Computed values

Calculations on Cs2RbPuO5 (Immm) with r2SCAN+U yield a number of electrons in occupied 5p states per Cs atom of 5.9, a normalized first moment of the occupied Cs 5p projected density of states about the VBM of -7.55 eV, a number of electrons in occupied 4p states per Rb atom of 6.0, a normalized first moment of the occupied Rb 4p projected density of states about the VBM of -9.75 eV, a number of electrons in occupied 6d states per Pu atom of 1.7 and a normalized first moment of the occupied Pu 6d projected density of states about the VBM of -3.07 eV.